Crystal	Symmetry	System	Theory	Remark	Result	measured
Cd2MgZnCl8	-	sheet	PBE	-	⟨dNN⟩ 2.548 Å; thickness d from the bottommost to the topmost atom 2.980 Å; length of lattice vector a 3.760 Å; b 13.07 Å; average distance between Zn and its 6 nearest neighbours 2.513 Å; average distance between Mg and its 6 nearest neighbours 2.536 Å	-
InGa₃PAs₂Sb	Pm, #6	-	PBEsol	-	volume 24.9 A^3/atom	-
ZnSnCTe	I2₁2₁2₁, #24	under -1% of biaxial strain in the (001) plane ({001} on the underlying tetragonal axes)	PBE	-	length of lattice vector a 5.321 Å; b 5.438 Å; lattice constant c 12.19 Å	-
MoCr₂Ge₆	C222, #21	(001) face, 20.0 Å film	PBEsol	doubtful	WF 4.50 eV	-
wurtzite MgTe	-	neutral native Te interstitial (Teᵢ), 36-atom cell	PBEsol+D3	-	computed width of the largest electronic gap close to EF 1.623 eV; computed gap between the highest occupied and lowest unoccupied levels 1.623 eV	undoped MgTe (β, wurtzite, P63mc): band gap = 3.49 eV (direct)
CdHg2Se3	C2	-	PBEsol	-	length of lattice vector a 7.262 Å; b 4.300 Å; lattice constant c 9.741 Å	-
CoNiCu	P3m1, #156	(112̄0) face, 3.7 Å film	PET-OMat-S (machine-learned potential)	-	surface energy γ 2.20 J m-2	-
InGa₂As₃	P3m1, #156	neutral Cu interstitial (Cuᵢ), 24-atom cell, from the pure elements	PET-OMAD-S+D3(BJ) (machine-learned potential)	-	formation energy E_f 1.16 eV	-
Ta2Pt2S5ClSe2	P3m1	far pair	PBE+D3(BJ)	doubtful: the cells may differ in a second way, such as a distortion that only some of them made, so their differences needn't come from the stated change	D(E) averaged from about 0.4 eV below to about 0.4 eV above EF 0.382 states/eV per atom	-
Cu₂ZnO₄	Fddd, #70	Cd-for-Cu substitution (Cd_Cu), 1 in 8	PBE	doubtful	computed gap between the highest occupied and lowest unoccupied levels 0.000 eV	-
Bi4Sb2STe8	C2/m	sheet, 2 layers	r2SCAN+rVV10	-	ionization energy 5.19 eV	-
SiO₂	Pna2₁, #33	(010) face, 7.1 Å film	r2SCAN	-	surface energy γ 2.16 J m-2	SiO2 (phase not stated): mean surface energy = 0.2577 J/m² (powder, filler surface in air, sum of dispersion and polar components, gravimetric wetting measurement)
Zn	-	film with its surfaces parallel to the (101̄0) planes, about 11 Å thick, with In for the outermost Zn	PBEsol	-	⟨dNN⟩ 2.586 Å; thickness d from the bottommost to the topmost atom 10.22 Å; distance from a substituted site to the nearest host atom in the film 3.054 Å	-
GaSc₃O₆	R3̄, #148	neutral missing Ga atom (v_Ga), 40-atom cell	r2SCAN+D3(BJ)-ATM	-	total magnetic moment per cell 3 μ_B; maximum site-projected spin moment 0.385 μ_B	-
HfZr₂Se₆	R3̄, #148	-	PBE+D3(BJ)	-	formation energy -1.34 eV atom⁻¹	-
CrCl₃	-	freestanding sheet	r2SCAN	-	ionization energy 7.45 eV	-
Ga₃NP₂	P3m1, #156	-	PBEsol	-	length of lattice vector a 3.639 Å; lattice constant c 8.941 Å	-
W4Mo	Fmmm	(010) surface, 6.7 Å film	PBE	-	D(E) averaged from about 0.2 eV below to about 0.2 eV above EF 0.945 states/eV per atom	-
1T-PtSe₂	-	-	MS2	-	D(E) averaged from about 0.2 eV below to about 0.2 eV above EF 0.193 states/eV per atom	-
nitratine (NaNO₃)	-	Li-for-Na substitution (Li_Na), 1 in 8	HSE06@PBE	-	computed width of the largest electronic gap close to EF 5.203 eV; computed gap between the highest occupied and lowest unoccupied levels 5.203 eV	-
TiO₂	-	film with its surfaces parallel to the (110) planes, about 12 Å thick	r2SCAN	-	ionization energy 7.08 eV	-
wurtzite MgSe	-	(112̄0) face, 6.3 Å film	PBEsol+D3	-	ionization energy 6.05 eV	-
Bi₃SbTe₆	-	Mg-for-Bi substitution (Mg_Bi) (site 2 of 3) in a sheet, 1 in 6	r2SCAN	-	substitutional energy -0.67 eV	-
ZnGeN₂	P3m1, #156	-	r2SCAN	-	length of lattice vector a 3.171 Å; lattice constant c 5.298 Å	-